Computed values

PBEsol predicts that In5P2As2Sb in I-4m2 has a min. optical phonon freq. at Γ (imag. as negative) of 34.77 1/cm.
LDA gives GeBi2Te4 in R3m a min. optical phonon freq. at Γ (imag. as negative) of 37.89 1/cm.
SevenNet-l3i5 (machine-learned potential) gives RuNiGe₂ in P2₁ a min. optical phonon freq. at Γ (imag. as negative) of 84.97 1/cm.
SevenNet-l3i5 (machine-learned potential) gives Sn2GeSi in P3m1 a min. optical phonon freq. at Γ (imag. as negative) of 58.92 1/cm.
PET-OMat-S (machine-learned potential) predicts that CdHg₂Zn₂Te₅ in Cm has a min. optical phonon freq. at Γ (imag. as negative) of 21.01 1/cm.
LDA predicts that MoSeTe in P63mc has a min. optical phonon freq. at Γ (imag. as negative) of 27.04 1/cm.
rigid-ion Morse (force field) gives Al₄GeO₈ in C2/m a min. optical phonon freq. at Γ (imag. as negative) of 175.6 1/cm.
PET-OMAD-S (machine-learned potential) predicts that TiNbGe₂ in Cmmm has a min. optical phonon freq. at Γ (imag. as negative) of -27.34 1/cm.
PET-OMAD-S (machine-learned potential) gives MoRuAl4 in Cmmm a min. optical phonon freq. at Γ (imag. as negative) of 60.17 1/cm.
PET-MAD-S 1.6 (machine-learned potential) predicts that HfZrNbN₃ in Imm2 has a min. optical phonon freq. at Γ (imag. as negative) of 40.48 1/cm.
PET-OMat-S (machine-learned potential) gives Ru₂NiCu in R3̄m a min. optical phonon freq. at Γ (imag. as negative) of 84.72 1/cm.
PBEsol gives TaNbP₂ in Pc a min. optical phonon freq. at Γ (imag. as negative) of 137.6 1/cm.
PET-OMAD-S (machine-learned potential) gives Ru₂GeSi in P2₁ a min. optical phonon freq. at Γ (imag. as negative) of 123.6 1/cm.
PET-OMAD-S (machine-learned potential) gives Zr₃WRu₂Si₃ in Amm2 a min. optical phonon freq. at Γ (imag. as negative) of 122.6 1/cm.
PET-OMAD-S (machine-learned potential) gives Hf₅ZrN₆ in C2/m a min. optical phonon freq. at Γ (imag. as negative) of 101.4 1/cm.
PBE predicts that Na2PdAs2 in Cmcm has a min. optical phonon freq. at Γ (imag. as negative) of 22.38 1/cm.
SevenNet-0 (machine-learned potential) gives CoCuGa₃ in P3m1 a min. optical phonon freq. at Γ (imag. as negative) of 91.10 1/cm.
PBE predicts that CaGa₂C₂ in P2/m has a min. optical phonon freq. at Γ (imag. as negative) of 114.0 1/cm.
MEAM (force field) gives MnFe₂Co in P3m1 a min. optical phonon freq. at Γ (imag. as negative) of 89.29 1/cm.
rVV10 gives Ge2SSe in P21/m a min. optical phonon freq. at Γ (imag. as negative) of 32.82 1/cm.
PET-OMat-S (machine-learned potential) predicts that TaRuNiAl in P4mm has a min. optical phonon freq. at Γ (imag. as negative) of 131.9 1/cm.
PET-MAD-S 1.6 (machine-learned potential) predicts that HfTi₂V₂N₅ in Immm has a min. optical phonon freq. at Γ (imag. as negative) of 66.05 1/cm.
PBE predicts that CoPt₂Ni in Pmmm has a min. optical phonon freq. at Γ (imag. as negative) of 81.34 1/cm.
MACE-MPA-0 (machine-learned potential) predicts that BeNi3Al2 in Cmmm has a min. optical phonon freq. at Γ (imag. as negative) of 120.2 1/cm.